First-principles data

rev-vdW-DF2//r2SCAN+rVV10 predicts that the reaction P(SiH3)3(g) + Cl* → P(SiH3)2* + SiH3Cl(g) (exchange with a surface group; the two bonds swap partners) at a surface Ge atom on Ge(111)-Cl surface (A = 1.25 nm² per surface cell) (remark: not checked against measurements) has an adsorption energy before reaction (negative if bound) of -0.31 eV, a reaction energy (from the separated reactants to the separated products) of -0.03 eV, a reaction energy (from the separated reactants to the adsorbed products, before desorption) of -0.24 eV and a desorption energy of the gaseous product of 0.21 eV.
HSE06-D3(BJ)//r2SCAN+rVV10 with a CCSD(T) cluster correction gives the reaction O-H* + AlMe3 → O-AlMe2* + CH4 (first ligand exchange) on α-cristobalite SiO2(101) surface with OSiMe3 and OH densities of 2.4 and 2.4 nm⁻² (in-plane supercell area of 1.63 nm²) (remark: not checked against measurements) an adsorption energy before reaction (negative if bound) of -0.99 eV, a reaction energy (from the separated reactants to the separated products) of -2.26 eV and a reaction energy (from the separated reactants to the adsorbed products, before desorption) of -2.04 eV.
RPBE//r2SCAN+rVV10 gives the reaction O-H* + ZrI4 → O-ZrI3* + HI (first ligand exchange) on hydroxylated α-Al2O3(0001), with 15.3 bridging OH per nm² (1.37 nm² cell) (remark: not checked against measurements) an adsorption energy before reaction (negative if bound) of -0.51 eV, a reaction energy (from the separated reactants to the separated products) of 0.02 eV, a reaction energy (from the separated reactants to the separated products, at the best site found) of -0.51 eV, a reaction energy (from the separated reactants to the adsorbed products, before desorption) of -0.01 eV and a desorption energy of the gaseous product of 0.03 eV.
rev-vdW-DF2//r2SCAN+rVV10 predicts that the reaction Si-H* + CoCp(CO)2 → Si-Co(CO)2* + CpH (ligand exchange on a hydrogen-ended surface) on Si(100)-(2×1), with one H on each dimer atom (1.18 nm² cell) (remark: not checked against measurements) has an adsorption energy before reaction (negative if bound) of -0.39 eV, a reaction energy (from the separated reactants to the separated products) of 0.30 eV, a reaction energy (from the separated reactants to the adsorbed products, before desorption) of -0.67 eV and a desorption energy of the gaseous product of 0.97 eV.
RPBE//r2SCAN+rVV10 predicts that the reaction N-H* + BEt3 → N-BEt2* + C2H6 (first ligand exchange) on β-Si3N4(0001) with NH2 at 6.0 × 10¹⁴ cm⁻² and NH at 6.0 × 10¹⁴ cm⁻² (in-plane supercell area of 1.50 nm²) (remark: not checked against measurements) has an adsorption energy before reaction (negative if bound) of 0.55 eV, a reaction energy (from the separated reactants to the separated products) of -0.99 eV, a reaction energy (from the separated reactants to the adsorbed products, before desorption) of -0.86 eV and a desorption energy of the gaseous product of -0.13 eV.
r2SCAN+rVV10 predicts that the reaction O-Sn(iPr)(NMe2)2* + H2O → O-Sn(iPr)(NMe2)(OH)* + HNMe2 (co-reactant's ligand exchange; following O-H* + Sn(iPr)(NMe2)3 → O-Sn(iPr)(NMe2)2* + HNMe2; the grafted Sn is bonded to one O and two OH of the surface) on hydroxylated (010) surface of β-Ga2O3 with terminal and bridging OH densities of 5.8 and 5.8 nm⁻², respectively (A = 1.37 nm² per surface cell) (remark: not checked against measurements; the reference surface relaxed to a lower form) has an adsorption energy before reaction (negative if bound) of -1.10 eV, a reaction energy (from the separated reactants to the separated products, at the best site found) of -1.22 eV and a reaction energy (from the separated reactants to the adsorbed products, before desorption) of -0.53 eV.
rev-vdW-DF2//r2SCAN+rVV10 gives the reaction W(CO)6 → W(CO)5* + CO (neutral ligand's displacement) on monoclinic HfO2(-111) with hydroxyl coverages of 2.3 OH/nm² (terminal) and 2.3 OH/nm² (bridging) (A = 1.31 nm² per surface cell) (remark: not checked against measurements; a more strongly bound state lies off this path) an adsorption energy before reaction (negative if bound) of -0.65 eV.
RPBE//r2SCAN+rVV10 gives the reaction NH3 → NH2* + H* (dissociative adsorption) on (2×1)-O/W(110) with 1/2 ML of O at 3-fold sites (A = 1.13 nm² per surface cell) (remark: not checked against measurements) an adsorption energy before reaction (negative if bound) of -0.53 eV and a reaction energy (from the separated reactants to the product) of -0.83 eV.